* bare Ru(0001), B atom (in BH2; bonded to 2 H, and to 3 Ru of the surface) of the adsorbed product of the step BH3 → BH2* + H*, coverage 0.99 per nm²: r²SCAN+rVV10 (remark: the product may have lower forms) d(B–H) 1.32 Å, minimum B–Ru bond distance to the substrate 2.06 Å, length of the longest bond from boron to surface ruthenium 2.09 Å, height along the surface normal, measured from the adsorbate-free slab's topmost heavy atom 1.3 Å
* h-boron nitride (P63/mmc), boron-on-nitrogen antisite defect paired with a hydrogen interstitial defect, Cs-symmetric defect with net charge -1, using measured cell parameters: RPBE smallest bond length r(B–H) at the defect centre 1.217 Å
* zinc-blende gallium arsenide (F-43m), gallium-site boron paired with a hydrogen interstitial defect, charge state 0, C_3v symmetry: HSE06 at r²SCAN's lattice d(B–H) at the defect (64-atom host supercell, 1 k-point) 1.231 Å
* alpha-germanium, substitutional boron paired with a hydrogen interstitial defect, C_3v configuration in the 0 charge state, lattice constants fixed at measured values: PBEsol d(B–H) at the defect (64-atom host supercell, 1 k-point) 1.298 Å